## In8Ga4B4As15N [Cm, monoclinic]
SCAN+rVV10 results
calculated HOMO-LUMO gap: 0.000 eV

## (001)-oriented Ca6Zn5Sn surface [Immm, orthorhombic], 7.7-Å-thick slab
HSE results
calculated band-gap energy: 0.00 eV

## SrMnTeO6 [P312], (11-20) surface, 10.2 Å film
HSE results
calculated band-gap energy: 3.07 eV

## thortveitite (Sc2Si2O7) [C2/m], H substituting for O (site 3 of 3), 1 in 21
GGA-PBEsol results
remark: doubtful: the moment doesn't fit the electron count, so bands are partly filled on this k-mesh
total magnetization of the cell: 0.860 Bohr magnetons
largest single-site spin moment (m_max): 0.194 Bohr magnetons

## Mo3S5Te, neutral S vacancy (site 4 of 5) in a sheet, 27-atom cell
GGA-PBEsol results
z_max − z_min of the atomic positions: 3.591 Å
average outward movement of the atoms coordinating the defect site: -0.019 Å
largest host-atom relaxation distance: 0.073 Å

## (010)-oriented TiAl2 surface [Pmmn, orthorhombic], 9.4-Å-thick slab
GGA-PBEsol results
surface energy: 1.67 J m⁻²

## HfTiNiSi2 [I-4m2, tetragonal], niobium on the hafnium site (Nb(Hf)), on 1 of 5 sublattice sites
GGA-PBEsol results
substitutional energy: 0.74 eV

## Cs2CdS2 [Ibam, orthorhombic], neutral native sulfur interstitial (S(i)), simulation box of 50 atoms
rMS-RPBEl results
calculated largest spacing between adjacent energy levels near the Fermi level: 2.901 eV
calculated HOMO-LUMO gap: 2.901 eV

## β-MoSi2, sodium on the silicon site (Na(Si)), on 1 of 18 sublattice sites
TM results
calculated HOMO-LUMO gap: 0.000 eV

## ZrSe2 [P-6m2, hexagonal]
DFT-LDA results
remark: doubtful: it includes the strain energy of another functional's geometry
formation energy from the elements: -1.25 eV/atom

## MnIn2S2Se2 [Cm, monoclinic], bismuth on the manganese site (Bi(Mn)), on 1 of 4 sublattice sites
DFT-LDA results
remark: doubtful: it includes the strain energy of another functional's geometry
substitutional energy: 1.30 eV

## (100)-oriented K2HgSeTe surface [P21/m, monoclinic], 15.9-Å-thick slab
MACE-MPA-0 (machine-learned potential) results
surface energy: 0.08 J m⁻²

## (11-20)-oriented HfZrAsP surface [P-6m2, hexagonal], 9.2-Å-thick slab
PET-OMat-S (machine-learned potential) results
surface energy: 1.58 J m⁻²

## SrPdSb, slab cut parallel to the (11-20) plane, thickness t ≈ 9 Å (ordered-cell indices), As substitution at the outermost Sb sites
HSE results
calculated band-gap energy: 0.00 eV

## CaP4 [P21/c, monoclinic]
r2SCAN+D3(BJ)-ATM results
electron band mass: 0.86 m_e

## SrZrN2 [Imma]
optB86b-vdW results
calculated band-gap energy: 0.00 eV